Computed values

formula & case & theory & result \\
\hline
an isolated pair of neutral As and Se atoms & lowest electronic state found & scalar-relativistic r2SCAN & energy of the HOMO with the atoms 0.6 Å apart -3.37 eV; energy of the HOMO with the atoms 0.7 Å apart -2.28 eV; energy of the HOMO with the atoms 0.8 Å apart -2.23 eV; energy of the HOMO with the atoms 0.9 Å apart -2.25 eV; energy of the HOMO with the atoms 1 Å apart -2.33 eV; energy of the HOMO with the atoms 1.1 Å apart -2.44 eV \\
free pair of neutral copper and iodine atoms & lowest electronic state identified & scalar-relativistic r2SCAN & energy of the HOMO with the atoms 0.3 Å apart -2.47 eV; energy of the HOMO with the atoms 0.35 Å apart -4.05 eV; energy of the HOMO with the atoms 0.4 Å apart -4.75 eV; energy of the HOMO with the atoms 0.45 Å apart -1.61 eV; energy of the HOMO with the atoms 0.5 Å apart -3.17 eV; energy of the HOMO with the atoms 0.6 Å apart -1.96 eV \\
free pair of neutral xenon and lanthanum atoms & lowest electronic state identified & scalar-relativistic r2SCAN & energy of the HOMO with the atoms 0.8 Å apart -4.35 eV; energy of the HOMO with the atoms 0.9 Å apart -3.52 eV; energy of the HOMO with the atoms 1 Å apart -3.02 eV; energy of the HOMO with the atoms 1.1 Å apart -2.57 eV; energy of the HOMO with the atoms 1.2 Å apart -2.42 eV; energy of the HOMO with the atoms 1.3 Å apart -2.05 eV \\
free pair of neutral carbon and rhodium atoms & lowest electronic state identified & scalar-relativistic r2SCAN & energy of the HOMO with the atoms 1 Å apart -3.92 eV; energy of the HOMO with the atoms 1.1 Å apart -4.13 eV; energy of the HOMO with the atoms 1.2 Å apart -4.33 eV; energy of the HOMO with the atoms 1.3 Å apart -4.52 eV; energy of the HOMO with the atoms 1.4 Å apart -4.67 eV \\
free pair of neutral boron and cesium atoms & lowest electronic state identified & scalar-relativistic r2SCAN & energy of the HOMO with the atoms 0.6 Å apart -2.43 eV; energy of the HOMO with the atoms 0.7 Å apart -2.51 eV; energy of the HOMO with the atoms 0.8 Å apart -3.11 eV; energy of the HOMO with the atoms 0.9 Å apart -3.02 eV; energy of the HOMO with the atoms 1 Å apart -3.45 eV; energy of the HOMO with the atoms 1.1 Å apart -3.58 eV \\
an isolated pair of neutral Cl and Rh atoms & lowest electronic state found & scalar-relativistic r2SCAN & energy of the HOMO with the atoms 1.2 Å apart -5.20 eV; energy of the HOMO with the atoms 1.3 Å apart -5.34 eV; energy of the HOMO with the atoms 1.4 Å apart -5.38 eV; energy of the HOMO with the atoms 1.5 Å apart -5.36 eV; energy of the HOMO with the atoms 1.6 Å apart -5.32 eV; energy of the HOMO with the atoms 1.8 Å apart -5.29 eV \\
an isolated pair of neutral Be and Se atoms & lowest electronic state found & scalar-relativistic r2SCAN & energy of the HOMO with the atoms 0.8 Å apart -6.06 eV; energy of the HOMO with the atoms 0.9 Å apart -6.06 eV; energy of the HOMO with the atoms 1 Å apart -6.14 eV; energy of the HOMO with the atoms 1.1 Å apart -6.30 eV; energy of the HOMO with the atoms 1.2 Å apart -6.55 eV; energy of the HOMO with the atoms 1.3 Å apart -6.84 eV \\
free pair of neutral scandium and osmium atoms & lowest electronic state identified & scalar-relativistic r2SCAN & energy of the HOMO with the atoms 0.7 Å apart -2.45 eV; energy of the HOMO with the atoms 0.8 Å apart -3.06 eV; energy of the HOMO with the atoms 0.9 Å apart -3.20 eV; energy of the HOMO with the atoms 1 Å apart -3.21 eV; energy of the HOMO with the atoms 1.1 Å apart -3.18 eV; energy of the HOMO with the atoms 1.2 Å apart -3.16 eV \\
free pair of neutral calcium and chromium atoms & lowest electronic state identified & scalar-relativistic r2SCAN & energy of the HOMO with the atoms 1.1 Å apart -4.30 eV; energy of the HOMO with the atoms 1.2 Å apart -3.72 eV; energy of the HOMO with the atoms 1.3 Å apart -3.29 eV; energy of the HOMO with the atoms 1.4 Å apart -3.00 eV; energy of the HOMO with the atoms 1.5 Å apart -2.87 eV; energy of the HOMO with the atoms 1.6 Å apart -3.13 eV \\
free pair of neutral sodium and vanadium atoms & lowest electronic state identified & scalar-relativistic r2SCAN & energy of the HOMO with the atoms 0.15 Å apart -5.38 eV; energy of the HOMO with the atoms 0.2 Å apart -4.07 eV; energy of the HOMO with the atoms 0.25 Å apart -3.58 eV; energy of the HOMO with the atoms 0.3 Å apart -3.66 eV; energy of the HOMO with the atoms 0.35 Å apart -3.72 eV; energy of the HOMO with the atoms 0.4 Å apart -4.89 eV \\
free pair of neutral gallium and selenium atoms & lowest electronic state identified & scalar-relativistic r2SCAN & energy of the HOMO with the atoms 0.6 Å apart -2.12 eV; energy of the HOMO with the atoms 0.7 Å apart -2.26 eV; energy of the HOMO with the atoms 0.8 Å apart -2.35 eV; energy of the HOMO with the atoms 0.9 Å apart -2.77 eV; energy of the HOMO with the atoms 1 Å apart -3.28 eV; energy of the HOMO with the atoms 1.1 Å apart -3.80 eV \\
an isolated pair of neutral Ba and Os atoms & lowest electronic state found & scalar-relativistic r2SCAN & energy of the HOMO with the atoms 0.9 Å apart -2.37 eV; energy of the HOMO with the atoms 1 Å apart -2.69 eV; energy of the HOMO with the atoms 1.1 Å apart -3.77 eV; energy of the HOMO with the atoms 1.2 Å apart -5.46 eV; energy of the HOMO with the atoms 1.3 Å apart -5.44 eV; energy of the HOMO with the atoms 1.4 Å apart -5.21 eV \\
free pair of neutral aluminum and vanadium atoms & lowest electronic state identified & scalar-relativistic r2SCAN & energy of the HOMO with the atoms 0.15 Å apart -5.28 eV; energy of the HOMO with the atoms 0.2 Å apart -4.66 eV; energy of the HOMO with the atoms 0.25 Å apart -4.63 eV; energy of the HOMO with the atoms 0.3 Å apart -4.63 eV; energy of the HOMO with the atoms 0.35 Å apart -3.62 eV; energy of the HOMO with the atoms 0.4 Å apart -4.05 eV \\
an isolated pair of neutral Se and Ag atoms & lowest electronic state found & scalar-relativistic r2SCAN & energy of the HOMO with the atoms 1.3 Å apart -5.68 eV; energy of the HOMO with the atoms 1.4 Å apart -5.55 eV; energy of the HOMO with the atoms 1.5 Å apart -5.47 eV; energy of the HOMO with the atoms 1.6 Å apart -5.41 eV; energy of the HOMO with the atoms 1.8 Å apart -5.34 eV; energy of the HOMO with the atoms 2 Å apart -5.28 eV \\
free pair of neutral magnesium and iodine atoms & lowest electronic state identified & scalar-relativistic r2SCAN & energy of the HOMO with the atoms 1.1 Å apart -2.96 eV; energy of the HOMO with the atoms 1.2 Å apart -3.09 eV; energy of the HOMO with the atoms 1.3 Å apart -3.26 eV; energy of the HOMO with the atoms 1.4 Å apart -3.45 eV; energy of the HOMO with the atoms 1.5 Å apart -3.64 eV; energy of the HOMO with the atoms 1.6 Å apart -3.81 eV \\
free pair of neutral titanium and rubidium atoms & lowest electronic state identified & scalar-relativistic r2SCAN & energy of the HOMO with the atoms 2 Å apart -2.95 eV; energy of the HOMO with the atoms 2.2 Å apart -2.90 eV; energy of the HOMO with the atoms 2.4 Å apart -2.89 eV; energy of the HOMO with the atoms 2.6 Å apart -2.84 eV; energy of the HOMO with the atoms 2.8 Å apart -2.63 eV \\
an isolated pair of neutral Fe and Co atoms & lowest electronic state found & scalar-relativistic r2SCAN & energy of the HOMO with the atoms 0.25 Å apart -6.33 eV; energy of the HOMO with the atoms 0.3 Å apart -4.76 eV; energy of the HOMO with the atoms 0.35 Å apart -3.45 eV; energy of the HOMO with the atoms 0.4 Å apart -4.28 eV; energy of the HOMO with the atoms 0.45 Å apart -4.30 eV; energy of the HOMO with the atoms 0.5 Å apart -4.80 eV \\
free pair of neutral chromium and gallium atoms & lowest electronic state identified & scalar-relativistic r2SCAN & energy of the HOMO with the atoms 0.6 Å apart -3.91 eV; energy of the HOMO with the atoms 0.7 Å apart -3.86 eV; energy of the HOMO with the atoms 0.8 Å apart -3.82 eV; energy of the HOMO with the atoms 0.9 Å apart -3.84 eV; energy of the HOMO with the atoms 1 Å apart -4.14 eV; energy of the HOMO with the atoms 1.1 Å apart -3.39 eV \\
free pair of neutral cobalt and molybdenum atoms & lowest electronic state identified & scalar-relativistic r2SCAN & energy of the HOMO with the atoms 0.6 Å apart -3.81 eV; energy of the HOMO with the atoms 0.7 Å apart -4.14 eV; energy of the HOMO with the atoms 0.8 Å apart -4.20 eV; energy of the HOMO with the atoms 0.9 Å apart -3.61 eV; energy of the HOMO with the atoms 1 Å apart -3.56 eV; energy of the HOMO with the atoms 1.1 Å apart -3.49 eV \\
an isolated pair of neutral Na atoms & lowest electronic state found & scalar-relativistic r2SCAN & energy of the HOMO with the atoms 0.35 Å apart -5.92 eV; energy of the HOMO with the atoms 0.4 Å apart -5.78 eV; energy of the HOMO with the atoms 0.45 Å apart -5.75 eV; energy of the HOMO with the atoms 0.5 Å apart -5.47 eV; energy of the HOMO with the atoms 0.6 Å apart -4.83 eV; energy of the HOMO with the atoms 0.7 Å apart -4.07 eV \\
free pair of neutral carbon and lutetium atoms & lowest electronic state identified & scalar-relativistic r2SCAN & energy of the HOMO with the atoms 1.1 Å apart -3.59 eV; energy of the HOMO with the atoms 1.2 Å apart -3.04 eV; energy of the HOMO with the atoms 1.3 Å apart -3.29 eV; energy of the HOMO with the atoms 1.4 Å apart -3.57 eV; energy of the HOMO with the atoms 1.5 Å apart -3.85 eV; energy of the HOMO with the atoms 1.6 Å apart -4.13 eV \\
free pair of neutral barium and lead atoms & lowest electronic state identified & scalar-relativistic r2SCAN & energy of the HOMO with the atoms 2.6 Å apart -2.89 eV; energy of the HOMO with the atoms 2.8 Å apart -2.65 eV \\
free pair of neutral boron and cobalt atoms & lowest electronic state identified & scalar-relativistic r2SCAN & energy of the HOMO with the atoms 0.35 Å apart -3.77 eV; energy of the HOMO with the atoms 0.4 Å apart -3.47 eV; energy of the HOMO with the atoms 0.45 Å apart -3.45 eV; energy of the HOMO with the atoms 0.5 Å apart -3.43 eV; energy of the HOMO with the atoms 0.6 Å apart -3.38 eV; energy of the HOMO with the atoms 0.7 Å apart -3.89 eV \\
free pair of neutral neon and sulfur atoms & lowest electronic state identified & scalar-relativistic r2SCAN & energy of the HOMO with the atoms 1.4 Å apart -5.63 eV; energy of the HOMO with the atoms 1.5 Å apart -5.81 eV; energy of the HOMO with the atoms 1.6 Å apart -5.97 eV; energy of the HOMO with the atoms 1.8 Å apart -5.84 eV; energy of the HOMO with the atoms 2 Å apart -6.01 eV; energy of the HOMO with the atoms 2.2 Å apart -6.15 eV \\
free pair of neutral molybdenum and antimony atoms & lowest electronic state identified & scalar-relativistic r2SCAN & energy of the HOMO with the atoms 2.4 Å apart -5.29 eV \\
an isolated pair of neutral Ne and Pb atoms & lowest electronic state found & scalar-relativistic r2SCAN & energy of the HOMO with the atoms 0.25 Å apart -1.81 eV; energy of the HOMO with the atoms 0.3 Å apart -3.10 eV; energy of the HOMO with the atoms 0.35 Å apart -4.11 eV; energy of the HOMO with the atoms 0.4 Å apart -4.21 eV; energy of the HOMO with the atoms 0.45 Å apart -4.60 eV; energy of the HOMO with the atoms 0.5 Å apart -5.45 eV \\
free pair of neutral manganese and iridium atoms & lowest electronic state identified & scalar-relativistic r2SCAN & energy of the HOMO with the atoms 0.3 Å apart -5.98 eV; energy of the HOMO with the atoms 0.35 Å apart -6.20 eV; energy of the HOMO with the atoms 0.4 Å apart -4.34 eV; energy of the HOMO with the atoms 0.45 Å apart -3.98 eV; energy of the HOMO with the atoms 0.5 Å apart -3.90 eV; energy of the HOMO with the atoms 0.6 Å apart -4.21 eV \\
free pair of neutral niobium and lanthanum atoms & lowest electronic state identified & scalar-relativistic r2SCAN & energy of the HOMO with the atoms 1.4 Å apart -4.08 eV; energy of the HOMO with the atoms 1.5 Å apart -3.79 eV; energy of the HOMO with the atoms 1.6 Å apart -3.58 eV; energy of the HOMO with the atoms 1.8 Å apart -2.96 eV; energy of the HOMO with the atoms 2 Å apart -2.70 eV; energy of the HOMO with the atoms 2.2 Å apart -3.28 eV \\
free pair of neutral chromium and indium atoms & lowest electronic state identified & scalar-relativistic r2SCAN & energy of the HOMO with the atoms 0.6 Å apart -3.99 eV; energy of the HOMO with the atoms 0.7 Å apart -3.67 eV; energy of the HOMO with the atoms 0.8 Å apart -3.88 eV; energy of the HOMO with the atoms 0.9 Å apart -4.01 eV; energy of the HOMO with the atoms 1 Å apart -4.32 eV; energy of the HOMO with the atoms 1.1 Å apart -4.39 eV \\
free pair of neutral hydrogen and xenon atoms & lowest electronic state identified & scalar-relativistic r2SCAN & energy of the HOMO with the atoms 0.6 Å apart -2.29 eV; energy of the HOMO with the atoms 0.7 Å apart -2.29 eV; energy of the HOMO with the atoms 0.8 Å apart -2.26 eV; energy of the HOMO with the atoms 0.9 Å apart -2.22 eV; energy of the HOMO with the atoms 1 Å apart -2.15 eV; energy of the HOMO with the atoms 1.1 Å apart -1.89 eV \\
free pair of neutral chromium and bromine atoms & lowest electronic state identified & scalar-relativistic r2SCAN & energy of the HOMO with the atoms 0.25 Å apart -2.48 eV; energy of the HOMO with the atoms 0.3 Å apart -3.78 eV; energy of the HOMO with the atoms 0.35 Å apart -2.62 eV; energy of the HOMO with the atoms 0.4 Å apart -2.49 eV; energy of the HOMO with the atoms 0.45 Å apart -2.30 eV; energy of the HOMO with the atoms 0.5 Å apart -2.20 eV \\
free pair of neutral lithium and manganese atoms & lowest electronic state identified & scalar-relativistic r2SCAN & energy of the HOMO with the atoms 0.07 Å apart -3.99 eV; energy of the HOMO with the atoms 0.1 Å apart -3.08 eV; energy of the HOMO with the atoms 0.125 Å apart -2.52 eV; energy of the HOMO with the atoms 0.15 Å apart -4.91 eV; energy of the HOMO with the atoms 0.2 Å apart -4.90 eV; energy of the HOMO with the atoms 0.25 Å apart -4.90 eV \\